Calculated properties

compound & symmetry & case & theory & remark & result \\
\hline
Hf3SiO8 & C2/m & +1% biaxial strain in the (010) plane & PBE & - & reciprocal of the direction-averaged inverse hole effective mass 2.484 m_0; strain energy 2.331 meV/atom; average in-plane stress (tensile positive) 3.542 GPa \\
monoclinic Zn2GaAl3O8 & Cm & - & PBE & doubtful & reciprocal of the direction-averaged inverse hole effective mass 1.502 m_0 \\
orthorhombic GaAl2B3N6 & Amm2 & - & PBE+D3(BJ) & doubtful & reciprocal of the direction-averaged inverse hole effective mass 0.924 m_0 \\
SiGe & Cm & -1.2% uniaxial strain along [010] & LDA & - & reciprocal of the direction-averaged inverse hole effective mass 0.146 m_0 \\
K3TaO8 & I-42m & - & PBEsol & doubtful & reciprocal of the direction-averaged inverse hole effective mass 3.705 m_0 \\
monoclinic In2GeSiO7 & Cm & - & PBE+D3 & doubtful & reciprocal of the direction-averaged inverse hole effective mass 2.453 m_0 \\
monoclinic MgCd2Zn3O6 & Cm & - & LDA & - & reciprocal of the direction-averaged inverse hole effective mass 0.316 m_0 \\
hexagonal La2O3 & P-3m1 & +0.75% biaxial strain in the (10-10) plane & PBEsol & doubtful & reciprocal of the direction-averaged inverse hole effective mass 1.515 m_0 \\
monoclinic SnPtS4 & C2/m & - & optB88-vdW & - & reciprocal of the direction-averaged inverse hole effective mass 0.537 m_0 \\
ScInN2 & P3m1 & at 5 GPa & revPBE & doubtful & reciprocal of the direction-averaged inverse hole effective mass 1.356 m_0 \\
InSc3N4 & P-6m2 & +2.25% shear strain between [11-20] and [0001] & PBE & - & reciprocal of the direction-averaged inverse hole effective mass 0.286 m_0; strain energy 2.400 meV/atom; shear stress component 2.442 GPa \\
tetragonal Ba4HfZrPb2O12 & P4/mmm & - & PBE & doubtful: the gap is so narrow that the bands may be inverted & reciprocal of the direction-averaged inverse hole effective mass 1.644 m_0 \\